First-principles data

Calculations on RuZrBa2O6 (Fm-3m) (on the lattice of Ba2TiRuO6) with PBEsol yield a density of states within about 0.2 eV of the Fermi energy of 0.248 states/eV per atom, a spin polarization near the Fermi level of -71.22 %, a Voigt–Reuss–Hill shear modulus of 118.1 GPa, an E_VRH of 305.4 GPa, an elastic tensor component C11 of 477.0 GPa and an elastic tensor component C12 of 130.2 GPa.
With LDA, we obtain for CaPt2P2 (I4/mmm) a density of states within about 0.2 eV of the Fermi energy of 0.353 states/eV per atom.
Calculations on θ-Ni2Si with PBEsol yield a density of states within about 0.2 eV of the Fermi energy of 0.556 states/eV per atom.
With PBE, we obtain for CrWB8 (C2/m) (+2.4% biaxial strain in the (001) plane) a density of states within about 0.2 eV of the Fermi energy of 0.130 states/eV per atom, a strain energy per atom of 17.14 meV atom⁻¹ and a ⟨σ∥⟩ (tension positive) of 13.80 GPa.
With PBE, we obtain for Ag3Pd3Fe2 (P4mm) (on the lattice of Fe2Co3Ag3) (remark: doubtful) a density of states within about 0.2 eV of the Fermi energy of 1.085 states/eV per atom and a spin polarization near the Fermi level of -73.59 %.
With PBEsol, we obtain for OsFeSb3As (Pm) (remark: doubtful) a density of states within about 0.2 eV of the Fermi energy of 0.304 states/eV per atom.
With PBE, we obtain for Mo3Co2Ni (Cmmm) a density of states within about 0.2 eV of the Fermi energy of 0.778 states/eV per atom.
Calculations on AuHfGe (I4/mmm) (on the lattice of HfCuGe) with vdW-DF2 yield a density of states within about 0.2 eV of the Fermi energy of 0.252 states/eV per atom.
With MS2, we obtain for TaPtS2Se2 (P-3m1) (+0.5% biaxial strain in the (0001) plane) a density of states within about 0.2 eV of the Fermi energy of 0.323 states/eV per atom.
Calculations on SbNbTe4 (P-6m2) (+2.4% uniaxial strain along [1-100]) with r²SCAN yield a density of states within about 0.2 eV of the Fermi energy of 0.823 states/eV per atom.
Calculations on TaWMoS6 (P3m1) (-1.5% biaxial strain in the (0001) plane) with r²SCAN yield a density of states within about 0.2 eV of the Fermi energy of 0.250 states/eV per atom.
With PBEsol, we obtain for TaNbCN (P63mc) (+0.8% biaxial strain in the (0001) plane) a density of states within about 0.2 eV of the Fermi energy of 0.303 states/eV per atom, a strain energy per atom of 2.449 meV atom⁻¹ and a ⟨σ∥⟩ (tension positive) of 4.500 GPa.